Computed values

## Ru2Ir9Co (P4/mmm)
PBEsol results
average volume per atom: 13.7 Å^3/atom

## Ni6AgAl2 (Fmmm)
PBEsol results
heat of formation: -0.22 eV per atom

## B1 Ni2 (P6_3/mmc)
PBEsol+DMFT results
largest paramagnetic-state d-shell local moment at long times: 0.073 μ_B
max. instantaneous d moment: 1.041 μ_B
quasiparticle mass enhancement: 1.289

## Ga2 Ni1 Pt1 Zr8 (P422)
HSE06 results
density of states N(E) averaged over approximately EF ± 0.4 eV: 0.903 states/eV per atom

## Gd9ZnGa2 (Cmmm)
optPBE-vdW results
net spin moment: 5.56 Bohr magnetons per atom

## Ag1 Au1 Br2 Cu1 I2 (Ama2)
GFN1-xTB (tight binding) results
polycrystalline longitudinal elastic wave velocity vl: 2.159 km/s
transverse wave speed cT in a polycrystalline solid: 1.066 km/s
θD from the mean sound velocity: 112.3 K

## Ac2 O4 Zn1 (I4/mmm), (001)-plane biaxial strain: +1%, cell clamped out of plane
r²SCANh results
calculated smallest valence-to-conduction band gap at the same k-point: 4.274 eV

## Fe1 In5 Y1 (P4/mmm)
PBEsol+DMFT results
remark: not the ground state
largest paramagnetic-state d-shell local moment at long times: 1.373 μ_B
max. instantaneous d moment: 2.119 μ_B
quasiparticle mass enhancement: 2.318

## Bi2 Co1 La4 (Cmmm)
SevenNet-l3i5 (machine-learned potential) results
remark: doubtful: it relaxed to a cell whose proportions differ from the given one's by over 8%
Voigt–Reuss–Hill shear modulus: 13.31 GPa
VRH-averaged elastic modulus E: 36.42 GPa
E − E(I4/mmm): 43.76 meV atom⁻¹
ν_VRH: 0.368
polycrystalline longitudinal elastic wave velocity vl: 2.863 km/s
transverse wave speed cT in a polycrystalline solid: 1.309 km/s

## Au1 In1 Ni2 (Pm-3m)
r²SCAN results
heat of formation: -0.05 eV per atom

## Ru2FeAl (Fm-3m)
HISS results
remark: not the ground state
density of states N(E) averaged over approximately EF ± 0.2 eV: 0.500 states/eV per atom
spin polarization around the Fermi energy: 1.17 %
maximum site-projected spin moment: 3.480 μ_B

## La4Tl3 (R-3)
r²SCAN results
C33: 39.49 GPa
C44: 6.33 GPa
ν_VRH: 0.391
polycrystalline longitudinal elastic wave velocity vl: 2.398 km/s
transverse wave speed cT in a polycrystalline solid: 1.016 km/s
θD from the mean sound velocity: 107.9 K

## cubic Laves phase ScIr2
r²SCAN results
density of states N(E) averaged over approximately EF ± 0.2 eV: 0.692 states/eV per atom
Voigt–Reuss–Hill shear modulus: 106.3 GPa
VRH-averaged elastic modulus E: 277.5 GPa
C11: 340.9 GPa
C12: 184.8 GPa
C44: 130.8 GPa

## Au1 Cu5 Ge2 Mg8 (C2/m), at p = 8 GPa
PBEsol results
average volume per atom: 14.8 Å^3/atom

## ScZn3AlO6 (R3m), at 3 GPa
r²SCAN results
electron effective mass: 0.37 mₑ

## ZrNbSe3Te (Pm), +3% biaxial strain in the (001) plane
r²SCAN+rVV10 results
largest Te–ligand distance in the first coordination shell: 2.916 Å
relative change in the (001) interplanar spacing: -1.585 %